Calculated properties

KCu$_{2}$PSe$_{4}$ (I222); HSE; calculated smallest direct gap 1.695 eV; hole mass (harmonic mean over directions) 0.589 m_e
Pd3Ni3Ag2AuSn6 (R3), -1% biaxial strain in the (10-10) plane; HSE; volume 18 Å³ per atom
delafossite copper(I) gallium oxide (R-3m), +0.75% uniaxial strain along [11-20]; r²SCAN (remark: doubtful); hole mass (harmonic mean over directions) 1.677 m_e
silver(I) dicyanamide (Cmcm), +1% uniaxial strain along [001]; r²SCAN (remark: doubtful); hole mass (harmonic mean over directions) 1.120 m_e
CaCuO$_{2}$ (Cmmm); GGA-PBEsol; calculated band gap 0.0 eV [experiment: CaCuO2 (P4/mmm): band gap = 1.5 eV]
TaSiP (P4/nmm); SCAN; formation energy -0.6 eV per atom
K$_{2}$ZrTaO$_{6}$ (Fm-3m); SevenNet-l3i5 (machine-learned potential); longitudinal speed of sound in a polycrystal 6.965 km/s; transverse speed of sound in a polycrystal 3.725 km/s; elastic Debye temperature 512.6 K
SrInAlS4 (P4/nbm); GGA-PBEsol; formation energy -1.3 eV per atom
HfZrAl$_{4}$ (F-43m); PET-OMAD-S (machine-learned potential); formation energy -0.5 eV per atom
Na2InBiI6 (No. 146), +1% equibiaxial strain in (0001), other strain components zero; B3PW91; calculated band gap 2.7 eV
BaSCl (C2/m); r²SCAN; mean electron effective mass 0.90 electron masses
Ni$_{4}$AgPdSn$_{8}$ (C2/m), -1% biaxial strain in the (001) plane; HISS; calculated band gap 0.0 eV